First-principles data

| formula | symmetry | system | functional | remark | result |
|---|---|---|---|---|---|
| Si(100)(2×1)-Cl, one Cl atop each dimer atom | - | etch step (*Si)2SiCl2 → the surface without it + SiCl2(g) (SiCl2 leaving; once the site has reacted with 1 HCl), 1.18 nm² cell | RPBE//r²SCAN+rVV10 | r2SCAN+rVV10 missed its lab check on barriers; includes the strain of a crowded layer | reaction barrier 1.71 eV; barrier for the reverse step, starting from the adsorbed products 0.13 eV; effective barrier including desorption, defined as the largest rise from any state to a later state 1.71 eV |
| Mo adatom on Cu(100) | - | unreacted with the surface | PBEsol | the same calculation in r2SCAN+rVV10 missed its lab check | Eb = E_slab + E_atom − E_slab+atom 3.16 eV |
| low-density amorphous structure of InGaZnO4 at 5.24 grams per cubic centimetre | - | Ga atom (bonded to 4 O at 1.84 to 1.89 Å), defect-free, quenched sample 1 | r2SCAN | such values missed their lab check; a learned potential made the glass | nuclear quadrupole coupling constant C_Q of ⁷¹Ga 12.5 MHz; electric-field-gradient (EFG) asymmetry η 0.63 |
| one Co atom on free-standing monolayer 1H-WSe2 with one W vacancy | - | where it lands from above, in a periodic sheet of 80 atoms | r²SCAN+rVV10 | - | energy of the highest occupied state referenced to the atom-side vacuum level -4.98 eV; lowest unoccupied level relative to vacuum on the atom side -4.45 eV |
| hexagonal La2O3 | P-3m1 | Zn replacing La (Zn(La)), net spin 1 μB at charge 0 and 0 μB at charge -1 | HISS | the same atoms are lower as another defect; the host also self-traps holes; such barriers missed their lab check, and real ones can be far lower | Marcus barrier for hole capture in charge state -1 0.00 eV |
| aqueous-phase scission of the scandium–oxygen bond in Sc(OH)2(H2O)-OSc(OH)2(H2O) (a molecular model for Sc2O3) by the HF2⁻ ion | - | 3 further explicit waters, etchant at 1 mol/L, a path on which the metal first binds the new group | r²SCAN-D4/SMD//B3LYP-D4 | this method missed its lab check; includes the metal's uptake of water; the metal may hold too few waters; forms with a further bridge, which can be much lower, were left out | ΔG of the reactant complex vs. separated reactants (25 °C) -57.0 kJ mol⁻¹; Gibbs free energy of the first transition state (Sc-F bond formation) relative to the separated reactants at 25 °C -30.5 kJ mol⁻¹; Gibbs energy change at 25 °C from the separated reactants to the first intermediate (bond uncleaved, metal bearing a new group other than water) -112.4 kJ mol⁻¹; Gibbs free energy of TS2 (Sc–F bond formation) relative to the separated reactants at 25 °C -76.7 kJ mol⁻¹; Gibbs energy of the 2nd intermediate with respect to the infinitely separated reactants at 25 °C (bond retained, new group other than water coordinated to the metal) -137.3 kJ mol⁻¹; free energy of the third transition state (2 hydrogen transfers) relative to the isolated reactants at 25 °C -110.1 kJ mol⁻¹ |
| gaseous SnBr4 | - | name: tin tetrabromide | binary-encounter-Bethe (BEB) theory on Hartree-Fock orbitals with an ωB97M-V threshold | not checked against measurements | total electron-impact ionization cross section at the peak 18.5 Å²; electron ionization (EI) cross-section peak energy 62 eV |
| β-Si3N4 | - | Mg replacing Si (Mg(Si)) | HSE06 | - | r_min(Mg–N), charge state q = 0 1.91 angstrom; distance of the Mg atom from the lattice site, charge 0 0.11 angstrom; r_min(Mg–N), charge state q = -1 1.92 angstrom; distance of the Mg atom from the lattice site, charge -1 0.10 angstrom |